Computed values

formula; symmetry; case; functional; remark; result
reaction Mo(Cp)* + H* → Mo* + CpH* on Mo/N-terminated β-Mo2N(001); -; -; rev-vdW-DF2; this method puts whole depositions too far uphill; reaction energy (each species adsorbed separately) 0.66 eV
one H atom on free-standing monolayer 1H-MoS2 with a double S vacancy spanning both faces at minimum separation; -; translocation transition state; r2SCAN+rVV10; -; calculated gap between the filled and empty levels at Γ (in a periodic sheet of 79 atoms) 0.58 eV
diamond cubic Si; Fd-3m; In on Si's site next to S on Si's site, charge 0, spin 1/2, about C3v symmetry, nucleus: Si with 4 Si at 2.35 to 2.36 Å, 5.86 Å from the atom with the most spin, mean of 3 alike; HSE06; "probably depends on the cell's size; the isotropic part lacks core polarization"; "principal ²⁹Si hyperfine value (smallest in size) -16.0 MHz; principal ²⁹Si hyperfine value (middle in size) -16.1 MHz; principal ²⁹Si hyperfine value (largest in size) -17.0 MHz"
monoclinic zirconium dioxide; -; S(O), charge +1, spin 1/2, on the O site with 3 Zr at a mean 2.09 Å, about C1 symmetry, nucleus: S with 2 O at 2.34 to 2.60 Å and 4 Zr at 2.45 to 2.94 Å, part of the defect and with the most spin; r2SCAN on HSE06 geometries; this charge is never the stable one; "quadrupole coupling eQVzz/h of ³³S -29.9 MHz; net spin on the atom (in its Voronoi cell) 0.530 electrons"
hydrogen interstitial near the interface between orthorhombic Hf0.5Zr0.5O2(100) and amorphous Al2O3; -; 0.9 Å into the orthorhombic Hf0.5Zr0.5O2 from interface 2, bonded to 1 O at charge +1, bonded to 1 Al + 1 Hf + 1 Zr at charge -1, Fermi level at the VBM of orthorhombic Hf0.5Zr0.5O2, against H2 molecules; r2SCAN; "one site in one model; the H stays a proton, with its electrons on the stack's own atoms; not checked against measurements"; formation energy (charge 0) 2.30 eV
amorphous In-Ga-O with In:Ga = 1:1; -; O atom (bonded to 2 In and 1 Ga at 1.87 to 2.13 Å), pristine structure from quench run 7; LAK on r2SCAN geometries; "such values missed their lab check; a learned potential made the glass"; quadrupole coupling C_Q of ¹⁷O 4.04 MHz
aluminum nitride; -; (Y(Al) + Mg(Al)) complex, charge -1, atom: Mg with 4 N at 2.00 to 2.06 Å, part of the defect; r2SCAN; -; Bader charge of Mg (ground state) 1.60 e
a-InGaZnO (In:Ga:Zn = 10:1:1); -; "In atom (bonded to 5 O and 1 H; to 6 O without the defect; 1.87 Å from the defect) at an O vacancy holding two H (charge 0; as two H on metals; the missing O was bonded to 2 In and 1 Ga; nearest metals In at 1.8 Å, In at 2.1 Å, Ga at 2.9 Å, In at 3.2 Å and In at 3.5 Å)"; HSE06 on r2SCAN geometries; "such values missed their lab check, which had only other elements; a learned potential made the glass"; quadrupole coupling C_Q of ¹¹⁵In 191 MHz